## CsFeO2 (No. 15)
r²SCAN+U results
theoretical smallest direct gap: 3.09 eV

## potassium hexafluoroniobate (No. 225)
DFT-r2SCAN results
shear modulus G: 5 GPa
Young's modulus: 15 GPa